When Cl on O's site in amorphous InGaZnO4 (cooled at 3 K/ps) (at an O site originally bonded to Zn at 1.98 Å, In at 2.15 Å, In at 2.17 Å, In at 2.19 Å) is calculated with r2SCAN (remark: a learned potential made the glass; not checked against measurements; one site in one model; in a larger cell the conduction band may take its electrons; includes a lasting rearrangement of the glass), the transition level below conduction band (+1/-1) is -1.12 eV.